First-principles data

formula, symmetry, method, result
rhombohedral UH2Br, #166, HSE, theoretical band-gap energy 1.67 eV
tetragonal Zn3AgCa2Ge4, #115, r²SCAN, wavelength of the dip in reflectivity 540 nm; dip reflectance 46 %
tetragonal Ag2Rb3F6, #139, r²SCAN, electron occupation of the 4p subshell per rubidium atom 6.0; barycentre of the filled part of the Rb 4p band referenced to the Fermi energy -9.23 eV; electron occupation of the 4d subshell per silver atom 9.6; barycentre of the filled part of the Ag 4d band referenced to the Fermi energy -2.35 eV; electron occupation of the 2p subshell per fluorine atom 5.7; barycentre of the filled part of the F 2p band referenced to the Fermi energy -3.26 eV
tetragonal CuNiSrGe2, #119, r²SCAN, shear modulus 40.4 GPa; modulus of elasticity 104 GPa; Poisson's coefficient ν 0.29; mass density 6.54 g cm⁻³; bulk modulus 80.0 GPa; universal elastic anisotropy index 0.35
tetragonal Ga3Pt4MgBa2, #115, r²SCAN, DOS at E_F with SOC 0.49 per eV per atom
monoclinic CrBiAsO6, #5, HSE, theoretical band-gap energy 1.79 eV
orthorhombic C7H7CuINO, #19, r²SCAN+rVV10, conduction-band effective mass 11.00 mₑ
hexagonal GaHf4SiC2, #187, r²SCAN, minimum Hf–C interatomic distance 2.26 Å; minimum Hf–Si interatomic distance 2.81 Å; minimum Hf–Ga interatomic distance 2.92 Å
MgMo2Ir3, P4/mmm, r²SCAN, minimum Mo–Ir interatomic distance 2.67 Å; minimum Mg–Ir interatomic distance 2.76 Å
monoclinic TiRhLi4O6, #5, r²SCAN, conduction-band effective mass 14.00 mₑ
tetragonal Re3Nd2Si5, #128, r²SCAN, wavelength of the dip in reflectivity 400 nm; dip reflectance 40 %
triclinic LuPSe4, #2, r²SCAN+rVV10, hole density-of-states effective mass 2.4 mₑ; 300 K effective density of valence-band states N_V 9.2e+19 cm^-3; VB1–VB2 splitting 0.07 eV
La4AgN, Pmmn, r²SCAN, plasma frequency ω_p 2.39 eV; root-mean-square Fermi velocity 2.69 ×10⁵ m/s; resistivity–mean free path product (ρλ) 25.0 ×10⁻¹⁶ Ω m²; minimum plasma frequency 2.16 eV; largest principal plasma frequency 2.72 eV; best-axis ρλ 20.0 ×10⁻¹⁶ Ω m²
tetragonal NbZr2Ge, #123, r²SCAN, main component V_zz of the EFG tensor at Zr 3.47 ×10²¹ V/m²; η of the EFG at Zr 0.00; magnitude of the Zr quadrupole coupling constant 14.8 MHz; position of the highest-frequency peak in the zirconium NQR spectrum 4.43 MHz; main component V_zz of the EFG tensor at Nb 6.25 ×10²¹ V/m²; η of the EFG at Nb 0.00
tetragonal Ga2AgNi2, #127, r²SCAN, unscreened free-carrier plasma energy ħω_p 4.84 eV; smallest eigenvalue of the unscreened plasma frequency tensor 4.56 eV; first (lowest) plasmon energy 13.94 eV; solar absorptance of an opaque sample 45 %; visible transmittance T_vis at a film thickness of 10 nm 26 %; energy width ΔE of the hyperbolic window 0.00 eV
AcO(OH), P21, r²SCAN, average Ac Bader charge 2.28 e; average O Bader charge -1.41 e; average H Bader charge 0.55 e
monoclinic Sc2OI3, #12, r²SCAN+rVV10, electron effective mass at 4° from the c axis 1.2 mₑ; electron mass parallel to the b-axis 1.4 mₑ; electron mass in a direction 4° away from the perpendicular to the b–c plane 4.0 mₑ
rhombohedral CuBaF6, #166, r²SCAN, theoretical width of the forbidden gap in the insulating spin sub-band 1.48 eV
monoclinic C13H14BrNO4, #5, r²SCAN+rVV10, electron occupation of the 2p subshell per carbon atom 2.8; VBM-referenced center of mass of the occupied C 2p partial DOS -4.68 eV; electron occupation of the 1s subshell per hydrogen atom 0.7; VBM-referenced center of mass of the occupied H 1s partial DOS -5.10 eV; electron occupation of the 2p subshell per oxygen atom 4.5; VBM-referenced center of mass of the occupied O 2p partial DOS -3.59 eV
NbRh2, Pnma, r²SCAN, plasma frequency ω_p 3.55 eV; root-mean-square Fermi velocity 3.24 ×10⁵ m/s; resistivity–mean free path product (ρλ) 13.9 ×10⁻¹⁶ Ω m²; minimum plasma frequency 2.28 eV; largest principal plasma frequency 4.24 eV; best-axis ρλ 10.4 ×10⁻¹⁶ Ω m²
rhombohedral ordered Ga0.4Al0.6, #166, r²SCAN, Ga 4s PDOS at E_F (states/eV/Ga atom) 0.13; Ga 4p PDOS at E_F (states/eV/Ga atom) 0.25; Al 3p PDOS at E_F (states/eV/Al atom) 0.24
monoclinic MoNb2O6, #12, HSE, theoretical minimum vertical gap between the valence and conduction bands 0.79 eV
orthorhombic MoTi, #59, r²SCAN, Ti 3d PDOS at E_F (states/eV/Ti atom) 1.02; Mo 4d PDOS at E_F (states/eV/Mo atom) 0.56
CdSiAsP, I212121, r²SCAN, density of states effective mass for electrons 0.35 mₑ; CB effective density of states at 300 K 5.1e+18 cm^-3; gap to the next-higher conduction band 0.31 eV; m_h* 0.40 mₑ; hole density-of-states effective mass 0.40 mₑ; 300 K effective density of valence-band states N_V 6.4e+18 cm^-3